Calculated properties

Si₆C₄SnGe (Cm) was studied in rSCAN, where its DOS within ~0.4 eV of EF equals 0.101 states/eV per atom.
RuIr₂Zn₆Pd₃ (Cmmm) was studied in r²SCAN, where its DOS within ~0.4 eV of EF equals 0.524 states/eV per atom and its highest phonon frequency at q = 0 for the cell used in the calculation equals 236.6 cm^-1.
Within PBEsol, YTiGe (P4/nmm) is found to have a DOS within ~0.4 eV of EF of 1.060 states/eV per atom.
Within PBEsol, Mg₂CaBN₃ (P6₃/mmc) (biaxial ε∥ = -1.5%, (0001) plane) is found to have a DOS within ~0.4 eV of EF of 0.195 states/eV per atom, an E_strained − E_unstrained of 3.835 meV/atom and a mean in-plane normal stress in the tension-positive convention of -3.002 GPa.
MnGaSn (I4mm) (+0.5% biaxial strain in the (001) plane) was studied in mBEEF, where its DOS within ~0.4 eV of EF equals 0.546 states/eV per atom and its maximum local spin moment equals 3.845 μ_B.
Ca₂MgPd₂ (C2/m) was studied in PBEsol, where its DOS within ~0.4 eV of EF equals 0.419 states/eV per atom.
Ta₅V (P4/mmm) was studied in LDA, where its DOS within ~0.4 eV of EF equals 1.413 states/eV per atom.
Within PBEsol, Ba₂As (I4/mmm) is found to have a DOS within ~0.4 eV of EF of 0.638 states/eV per atom.
Within PBEsol+SOC, HfScB₄ (P6/mmm) (m/n superlattice, m = 1, n = 1) is found to have a DOS within ~0.4 eV of EF of 0.217 states/eV per atom.
Within vdW-DF-C09, hcp In is found to have a DOS within ~0.4 eV of EF of 0.468 states/eV per atom.
Zr₂Ti₂CN (Cmmm) was studied in HSE06, where its DOS within ~0.4 eV of EF equals 0.415 states/eV per atom, its highest phonon frequency at q = 0 for the cell used in the calculation equals 661.5 cm^-1 and its mixing energy relative to Zr₄CN and Ti₄CN in the Cmmm structure equals 8.722 meV/atom.
Within r²SCAN, Nb₂NiAl₃ (R-3m) is found to have a DOS within ~0.4 eV of EF of 0.568 states/eV per atom and a highest phonon frequency at q = 0 for the cell used in the calculation of 541.1 cm^-1.
Within PBEsol, B2 TiRu is found to have a DOS within ~0.4 eV of EF of 0.289 states/eV per atom, a Voigt–Reuss–Hill shear modulus of 115.8 GPa, an isotropic Young's modulus in the Voigt–Reuss–Hill (VRH) scheme of 298.3 GPa, a single-crystal elastic constant C11 of 446.0 GPa, a single-crystal elastic constant C12 of 128.4 GPa and a single-crystal elastic constant C44 of 93.58 GPa.
Within r²SCAN, Pd5PtCu2 (I4/mmm) is found to have a DOS within ~0.4 eV of EF of 1.217 states/eV per atom, a highest phonon frequency at q = 0 for the cell used in the calculation of 230.9 cm^-1 and a mixing energy relative to Pt₃Cu and Pd₃Cu in the P4/mmm structure of -5.426 meV/atom.
Ni3In (Pm-3m) was studied in HSEsol, where its DOS within ~0.4 eV of EF equals 0.297 states/eV per atom, its spin polarization near the Fermi level equals -14.78 % and its maximum local spin moment equals 0.570 μ_B.
Within SCAN, PtSi₂ (Fm-3m) is found to have a DOS within ~0.4 eV of EF of 0.272 states/eV per atom.
MoFe4 (Fmmm) was studied in r2SCAN+rVV10, where its DOS within ~0.4 eV of EF equals 0.711 states/eV per atom, its spin polarization near the Fermi level equals -7.08 % and its maximum local spin moment equals 2.746 μ_B.
Within TASK, W₂Sn₂SSe₇ (P3m1) is found to have a DOS within ~0.4 eV of EF of 0.125 states/eV per atom.
Zn3Pt6CoNi2 (C2/m) was studied in LDA, where its DOS within ~0.4 eV of EF equals 0.883 states/eV per atom, its spin polarization near the Fermi level equals -27.45 % and its maximum local spin moment equals 1.689 μ_B.
Within HSE06, Ni₂SnSb (P-6m2) is found to have a DOS within ~0.4 eV of EF of 0.335 states/eV per atom.
Within PBEsol, MgZr2In3 (P4/mmm) is found to have a DOS within ~0.4 eV of EF of 0.569 states/eV per atom and a highest phonon frequency at q = 0 for the cell used in the calculation of 226.0 cm^-1.
Within rev-vdW-DF2, W₈Al₃C (P422) is found to have a DOS within ~0.4 eV of EF of 0.637 states/eV per atom.
Within r²SCAN, HfTiNi₄ (F-43m) is found to have a DOS within ~0.4 eV of EF of 1.017 states/eV per atom.
Li₂LaPd₂ (Fmmm) was studied in SOGGA, where its DOS within ~0.4 eV of EF equals 0.395 states/eV per atom and its highest phonon frequency at q = 0 for the cell used in the calculation equals 410.9 cm^-1.